DFT results

La2NiSn4 (space group Amm2) by HSE12s -> density of electronic states g(E) within roughly 0.2 eV on either side of the Fermi level 0.367 states/eV per atom